harmonic transition-state theory on rev-vdW-DF2 gives splitting of surface-bound Ir(CH2CH)(C2H4)(acac) into Ir(CH2CH)(C2H4)* and acac* at Ir(100) (acac: acetylacetonate) (remark: this method missed its lab check on barriers; the saddle has no imaginary mode on a rigid slab; the barrier may be too low, as DFT didn't follow the whole path) a lg(k_fwd/s⁻¹) at 200 °C of 4.7, a lg(k_fwd/s⁻¹) at 300 °C of 6.0, a lg(k_fwd/s⁻¹) at 400 °C of 6.9 and a log10 of the reverse reaction rate per site in s⁻¹ at unit coverages and 300 °C of 2.3.